Simulation summary

With r2SCAN+rVV10, we obtain for triclinic Zr₃Lu₄O₁₂ (space group P1̄) a formation energy per atom of -3.88 eV/atom. Calculations on Sb2As3Se9 (space group P21/c) with r2SCAN+rVV10, harmonic yield a lowest Γ-point optical phonon frequency (r2SCAN, negative if imaginary) of 16 cm⁻¹, a frequency of the top phonon branch at Γ at the r2SCAN level, ignoring LO-TO splitting of 323 cm⁻¹, a lowest r2SCAN vibrational frequency among modes that double the unit cell (negative for an imaginary mode) of 10 cm⁻¹, a r2SCAN most negative phonon frequency (0 if no imaginary modes) of 0 cm⁻¹, a highest frequency in the r²SCAN phonon dispersion of 325 cm⁻¹ and a mean vibrational frequency from the r²SCAN functional of 136 cm⁻¹. With r2SCANh, we obtain for rhombohedral PrRbO₂ (space group R3̄m) (remark: 4f moments left out) a magnetic moment of 0.00 μ_B/atom. Calculations on Bi2TiO5 (space group Cmc21) with PBE0 (remark: without LO-TO splitting) yield a highest Γ-point phonon frequency of 907 cm⁻¹.